Calculations on the gas-phase dissociative ionization e⁻ + MoO3 → MoO2⁺ + O + 2 e⁻ with CCSD(T)//ωB97X-D3(BJ) (remark: not checked against measurements; some of this molecule's thresholds have a large triples correction) yield a thermodynamic threshold energy at 0 K of 14.44 eV.
Calculations on the gas-phase dissociative ionization e⁻ + Cu(nacnac)(CO) → Cu(nacnac) + CO⁺ + 2 e⁻ (nacnac: N,N'-dimethyl-2,4-pentanediiminato) with B2GP-PLYP-D3(BJ)//ωB97X-D3(BJ) (remark: not checked against measurements) yield a thermodynamic threshold energy at 0 K of 15.58 eV.
Calculations on the gas-phase dissociative electron attachment e⁻ + ZrCl2(NEt2) → ZrCl2⁻ + NEt2 with B2GP-PLYP-D3(BJ)//ωB97X-D3(BJ) (remark: not checked against measurements) yield a thermodynamic threshold energy at 0 K of 2.77 eV.
Calculations on the SnH3 + I⁺ + 2e⁻ channel in the electron ionization of gas-phase SnH3I with B2GP-PLYP-D3(BJ)//ωB97X-D3(BJ) (remark: not checked against measurements) yield a thermodynamic threshold energy at 0 K of 13.07 eV.
Calculations on the gas-phase dissociative ionization e⁻ + HMe-amd → CH3NCCH3⁺ + NHMe + 2 e⁻ (parent molecule: N,N'-dimethylacetamidine) with B2GP-PLYP-D3(BJ)//ωB97X-D3(BJ) (remark: this method's mean absolute error is over its lab check's limit) yield a thermodynamic threshold energy at 0 K of 9.33 eV.
With r²SCAN-D4//ωB97X-D3(BJ), we obtain for the PO2 + H⁻ channel of DEA to gaseous PO2H (remark: not checked against measurements) a thermodynamic threshold energy at 0 K of 2.57 eV.
With r²SCAN-D4//ωB97X-D3(BJ), we obtain for the gas-phase dissociative electron attachment e⁻ + TiF2(NH3) → TiF(NH3) + F⁻ (remark: not checked against measurements; a ground state's spin is unsure) a thermodynamic threshold energy at 0 K of 3.33 eV.
Calculations on the gas-phase dissociative ionization e⁻ + SiCpCl3 → SiCl3⁺ + Cp + 2 e⁻ with ωB97M-V//ωB97X-D3(BJ) (remark: not checked against measurements) yield a thermodynamic threshold energy at 0 K of 11.00 eV.
With ωB97M-V//ωB97X-D3(BJ), we obtain for the gas-phase dissociative ionization e⁻ + AlMe2(hfac) → AlMe2⁺ + hfac + 2 e⁻ (hfac: hexafluoroacetylacetonato) (remark: not checked against measurements) a thermodynamic threshold energy at 0 K of 12.06 eV.
Calculations on dissociative electron capture by gaseous CF2Br to give CF2⁻ and atomic bromine with r²SCAN-D4//ωB97X-D3(BJ) (remark: not checked against measurements) yield a thermodynamic threshold energy at 0 K of 1.40 eV.
Calculations on the gas-phase dissociative ionization e⁻ + BF(OH)2 → BF(OH)⁺ + OH + 2 e⁻ with CCSD(T)//ωB97X-D3(BJ) (remark: not checked against measurements) yield a thermodynamic threshold energy at 0 K of 13.98 eV.
With PBE0-D3(BJ)//ωB97X-D3(BJ), we obtain for the gas-phase dissociative ionization e⁻ + WOBr → WBr + O⁺ + 2 e⁻ (remark: not checked against measurements) a thermodynamic threshold energy at 0 K of 21.15 eV.
Calculations on the MnF3 + F⁻ channel of DEA to gaseous MnF4 with B2GP-PLYP-D3(BJ)//ωB97X-D3(BJ) (remark: not checked against measurements) yield a thermodynamic threshold energy at 0 K of -1.06 eV.
With ωB97M-V//ωB97X-D3(BJ), we obtain for the gas-phase ion-pair formation e⁻ + AlH(NHtBu) → AlH⁻ + NHtBu⁺ (rearranged) + e⁻ (remark: not checked against measurements) a thermodynamic threshold energy at 0 K of 7.50 eV.
With B2GP-PLYP-D3(BJ)//ωB97X-D3(BJ), we obtain for the gas-phase ion-pair formation e⁻ + GaH(OtBu) → GaH⁻ + OtBu⁺ (rearranged) + e⁻ (remark: not checked against measurements) a thermodynamic threshold energy at 0 K of 8.31 eV.
Calculations on dissociative electron capture by gaseous SbF2Br to give SbF2⁻ and atomic bromine with CCSD(T)//ωB97X-D3(BJ) (remark: not checked against measurements) yield a thermodynamic threshold energy at 0 K of 1.61 eV.